With r2SCAN meta-GGA, we obtain for ScCoB2 (Pnma) a magnetic moment of 0.00 μB per atom.
With r2SCAN meta-GGA, we obtain for monoclinic BiTl2NaF6 (C2/c, monoclinic) a magnetic moment of 0.00 μB per atom.
With HSEsol, we obtain for monoclinic Be3HgTe4 (C2, monoclinic) a magnetic moment of 0.00 μB per atom.
With DFT-LDA, we obtain for cubic Cd3Li (Pm-3m, cubic) a magnetic moment of 0.00 μB per atom.
With r2SCAN+rVV10, we obtain for monoclinic P4S6 (P2_1/c, monoclinic) a magnetic moment of 0.00 μB per atom.
With r2SCAN meta-GGA, we obtain for tetragonal GaBaLiP2 (I-4m2, tetragonal) a magnetic moment of 0.00 μB per atom.
Calculations on rhombohedral MgFeGeP3O12 (R3c, rhombohedral) with r2SCAN+U yield a magnetic moment of 0.00 μB per atom.
Calculations on NdCuSb2 (P4/nmm) with r2SCAN meta-GGA (remark: 4f moments left out) yield a magnetic moment of 0.00 μB per atom.